Calculated properties

r2SCAN+rVV10//rev-vdW-DF2 predicts that CO* elimination from Ir(acac)(CO)<sub>2</sub>* to Ir(acac)(CO)* on Ir(111) precovered by 11.2 Al per nm² (1.61 nm² cell, acac: acetylacetonate) (remark: the same calculation in rev-vdW-DF2 missed its lab check on clean surfaces' barriers; the surface itself rearranges; the search may have missed a lower arrangement of the layer; a lower path, on which other bonds change too, may exist; DFT didn't follow the whole path; it binds differently on the clean surface) has an E<sub>TS</sub>(covered) − E<sub>TS</sub>(clean), both relative to the gas phase of -0.51 eV.

r2SCAN with half a core hole predicts that an O atom (neighbours Ga at 1.87 Å (which has 4 O), Ga at 1.87 Å (4 O), Ga at 1.92 Å (4 O)) in a-Ga-Zn-O (cation ratio Ga:Zn = 5:1) (sample 8, generated by quenching, no defect introduced, smeared by 1 eV, energy axis anchored to the peak position measured for ZnO) (remark: such values missed their lab check; a learned potential made the glass) has a leading-edge position of the O K-edge XAS at σ<sub>abs</sub> = 0.25 Mb of 533.78 eV, a center of gravity of the O K-edge absorption from 528 to 548 eV of 539.05 eV and a photon energy at the only peak of the oxygen K-edge X-ray absorption spectrum of 536.5 eV.

harmonic transition-state theory on rev-vdW-DF2 gives Si<sub>3</sub>H<sub>8</sub>* → SiH<sub>3</sub>SiH<sub>2</sub>SiH<sub>2</sub>* + H* on Cl-precovered Ni/Si-terminated NiSi(111) (6.9 Cl/nm²) (periodic surface cell of 1.16 square nanometres) (remark: this method missed its lab check on clean surfaces' barriers; an adsorbed state may be short-lived) a base-10 logarithm of the forward reaction rate constant in s⁻¹ at 200 °C of 10.2, a base-10 logarithm of the forward reaction rate constant in s⁻¹ at 300 °C of 10.7 and a base-10 logarithm of the forward reaction rate constant in s⁻¹ at 400 °C of 11.0.

LDA predicts that t-phase ZrO<sub>2</sub> (space group P42/nmc) with 6.25 cation% Sr and 12.5 cation% Ta (fully relaxed, single Zr<sub>26</sub>Ta<sub>4</sub>Sr<sub>2</sub>O<sub>64</sub> SQS) (remark: the same calculation in r2SCAN+rVV10 missed its lab check; the tetragonal cell is distorted, and is tetragonal only on average) has an energy relative to the polar orthorhombic Pca2_1 phase of 3.5 meV per formula unit.

DD-PBE0 on HSE06 geometries gives the Ga–O complex (Ga<sub>Al</sub>–O<sub>i</sub>) in sapphire (aluminum oxide) (charge -1, spin 1/2, about C1 symmetry, nucleus: Ga with 6 O at 1.90 to 2.15 Å, part of the defect, 4.08 Å from the atom with the most spin) (remark: this charge is never the stable one) a ⁶⁹Ga nuclear quadrupole coupling eQV_zz/h of 24.9 MHz and a spin-up minus spin-down electron count in the atom's Voronoi cell of 0.004 electrons.

PBEsol + harmonic transition-state theory on rescaled r2SCAN geometries and vibrations predicts that Ar diffusing interstitially in aluminum (Al) [Fm-3m, no. 225] (Ar_Al at rest (Al ejected), p(Ar) = 1 bar, infinite dilution, compound formation suppressed) (remark: not checked against measurements; the small cell strains the interstitial, raising its energy; the small cell strains the saddle, raising its energy; reaching this path from the most stable site may cost more) has a base-10 logarithm of the permeability in atoms per meter per second at 100 °C of -91.1, a base-10 logarithm of the permeability in atoms per meter per second at 400 °C of -43.2 and a base-10 logarithm of the permeability in atoms per meter per second at 800 °C of -21.0.

r2SCAN+rVV10 predicts that an isolated slab with 6 metal-atom layers built from bulk ferroelectric Pca21 HfO<sub>2</sub> in the (100) orientation (c is the polar axis, 1×2 cell, bare, 2 Lu substituting Hf plus 1 missing O per 51 Å² cell, in the film's middle layers) (remark: not checked against measurements; the doped film is only metastable; includes a rearrangement of a face) has an E<sub>sol</sub>(Lu), bixbyite Lu<sub>2</sub>O<sub>3</sub> consumed, monoclinic HfO<sub>2</sub> released of 0.645 eV per Lu and a doping-induced change in vacuum-level offset (absolute value) of 0.37 eV.

DD-r2SCAN predicts that Ta incorporated on the Ga sublattice (Ta<sub>Ga</sub>) in β-gallium(III) oxide (gallium site having 6 oxygen neighbours, mean distance 2.00 Å, excess of spin-up over spin-down worth 0 μB at charge +2 and 1 μB at charge +1) (remark: such values missed their lab check) has a Franck–Condon shift d<sub>FC</sub> in charge state +2, from the geometry of charge state +1 of 1.15 eV, an electron–phonon coupling strength (Huang–Rhys factor) in charge state +2, from the geometry of charge state +1 of 22, an effective phonon frequency ħΩ for charge state +2 in the +2/+1 configuration coordinate diagram of 47 meV, a Franck–Condon shift d<sub>FC</sub> in charge state +1, from the geometry of charge state +2 of 1.12 eV, an electron–phonon coupling strength (Huang–Rhys factor) in charge state +1, from the geometry of charge state +2 of 21 and an effective phonon frequency ħΩ for charge state +1 in the +2/+1 configuration coordinate diagram of 46 meV.

binary-encounter-Bethe (BEB) theory on G0W0 levels//ωB97X-D3(BJ) gives gaseous AlF (name: aluminium monofluoride) (remark: this method missed its lab check) a maximum total electron ionization cross section σ<sub>max</sub> of 4.30 Å².

DD-r2SCAN gives the N–S complex (N<sub>O</sub>–S<sub>O</sub>) in low quartz (silica) (lowest-energy configuration for each charge state) (remark: its two charges lie on unlike sites or axes; not checked against measurements) a (+/0) CTL above the VBM of 4.57 eV, a pressure coefficient of the (+1/0) charge transition level with respect to the valence band edge of 176 meV/GPa and a pressure coefficient of the (+1/0) transition level relative to the conduction band, as depth below the CBM of -47 meV/GPa.

HSE06 predicts that interstitial Pt in rhombohedral YOF [R-3m] (remark: a further charge may be stable; a lower state may be missing; this method missed its lab check) has a highest stable defect charge state of 4 e and a lowest stable charge state of 0.00 e.

r2SCAN+rVV10 gives a Hf atom (in Cl2Hf; bonded to 2 Cl, and to 3 Ta of the surface) of reacted HfCl4 (split into Cl2Hf (on Ta) and 2 × Cl (on Ta)) on bare θ-TaN(0001), ending in Ta (coverage 1.12 per nm²) (remark: the surface is metastable, as it has a lower form; other products may be lower) a minimum Hf–Cl bond length of 2.41 Å, a d<sub>max</sub>(Hf–Cl) of 2.47 Å, a shortest adsorbate–surface Hf–Ta distance of 2.77 Å, a length of the longest bond from hafnium to surface tantalum of 3.18 Å and a height z (z = 0 at the top heavy atom of the adsorbate-free surface) of 2.3 Å.

DD-r2SCAN predicts that Pt on Zr's site in monoclinic ZrO2 [P21/c] (net spin 1 μB at charge -1 and 0 μB at charge -2, in a metastable form at charge -1) (remark: one charge is never the lowest (negative U); the host also self-traps holes; from an extrapolated curve; such barriers missed their lab check, and real ones can be far lower) has a classical barrier for hole capture at charge state -2 (configuration-coordinate diagram) of 0.76 eV.

r2SCAN+rVV10 predicts that the band of the rock of SH2 bonded to Zn (mixed with the wag of SH2 bonded to Zn; 2 modes per cell) at the reacting site after the step S-H* + SiMe3(NMe2) → S-SiMe3* + HNMe2 on sphalerite-type ZnS(110) with a 2:1 mix of molecular and dissociated (SH + H) H<sub>2</sub>S, totaling one molecule per surface Zn (slab model with a cell area of 1.2 nm²) (remark: not checked against measurements; the product may have lower forms) has an IR intensity per cell from the dynamic dipole normal to the surface of 0.4 km/mol.

LAK with a full core hole on r2SCAN geometries gives an O atom (neighbours Ga at 1.91 Å (which has 4 O), Ga at 1.98 Å (4 O), Zn at 2.03 Å (4 O), In at 2.29 Å (5 O); 3.05 Å from the defect) at an O vacancy (charge +2; the missing O was bonded to 2 In and 2 Zn; nearest metals Zn at 2.2 Å, Zn at 2.2 Å, Ga at 2.7 Å, In at 2.8 Å and In at 2.9 Å) in non-crystalline In–Ga–Zn oxide with [In]:[Ga]:[Zn] = 1:1:4 (1 eV broadening applied, energy calibrant: measured ZnO peak) (remark: not checked against measurements; a learned potential made the glass) a σ<sub>peak</sub> (O K-edge absorption, 1st of 2 peaks) of 1.08 Mb and a maximum cross-section σ<sub>max</sub> of O K-edge absorption peak 2 of 2 of 0.70 Mb.

harmonic transition-state theory on RPBE//rev-vdW-DF2 predicts that the dissociation of adsorbed BHF<sub>2</sub> into adsorbed BHF and F on Pt(111) (remark: only an estimate, as no saddle converged; further bonds break past the saddle) has a base-10 logarithm of the forward reaction rate constant in s⁻¹ at 200 °C of -4.7, a base-10 logarithm of the forward reaction rate constant in s⁻¹ at 300 °C of -1.7, a base-10 logarithm of the forward reaction rate constant in s⁻¹ at 400 °C of 0.4 and a log10 of the reaction probability per incident gas molecule at 300 °C of -16.8.